According to r²SCAN on r²SCAN+rVV10 geometries, a Ru atom (in O2Ru; bonded to 2 O, and to 2 Ru of the surface) of reacted RuO4 (split into O2Ru (on Ru) and 2 × O (on Ru)) on clean Ru(0001) surface (0.99 nm⁻² coverage) (remark: other products may be lower) has a ground-state partial charge on Ru from Bader analysis of 1.08 e, a Bader charge of Ru with the core hole (hole charge included) of 0.70 e and a Bader electrons gained by the adsorbate upon core-hole creation (overestimates the charge transfer) of 1.16.